Computed values

[PBEsol on HSE06 geometries] monoclinic HfO2, Ti-Ba pair (Ti_Hf–Ba_Hf), charge -1, spin 1/2, about C1 symmetry, nucleus: Hf with 7 O at 1.98 to 2.31 Å, 2.23 Å from the atom with the most spin (remark: this charge is never the stable one; the isotropic part lacks core polarization): isotropic ¹⁷⁷Hf hyperfine coupling a = -14.0 MHz, axial ¹⁷⁷Hf hyperfine coupling b (A∥ = a + 2b) = 0.38 MHz